Simulation summary

Within harmonic transition-state theory on optB88-vdW//rev-vdW-DF2, the reaction HCOOH* → CHOH* + O* on Ru(10-15) precovered with 1.2 dmbd per nm² (1.69 nm² cell, dmbd: 2,3-dimethylbutadiene) (remark: the same calculation in rev-vdW-DF2 missed its lab check on clean surfaces' barriers) is found to have a log10 of the reverse rate coefficient in s⁻¹ per surface site at 300 °C, for unit coverages of the reacting species of -0.2.

Within harmonic transition-state theory on optB88-vdW//rev-vdW-DF2, the elementary step RhH(CO)<sub>4</sub>* → Rh(CO)<sub>4</sub>* + H* on CO-covered Rh(111) with 6.0 preadsorbed CO per nm² (1.01 nm² surface supercell) (remark: the same calculation in rev-vdW-DF2 missed its lab check on clean surfaces' barriers; a ligand is bound by another atom than usual; the layer rearranges into a higher form than its reference, and a lower one may exist) is found to have a log10 of the reverse rate coefficient in s⁻¹ per surface site at 300 °C, for unit coverages of the reacting species of 4.3.